DFT results

r²SCAN run on Sr2CuO2Cl (R-3m) finished: theoretical band gap = 2.84 eV
HSE06+D3(BJ) run on Zr6SeS3 (Amm2) finished: theoretical band gap = 0.00 eV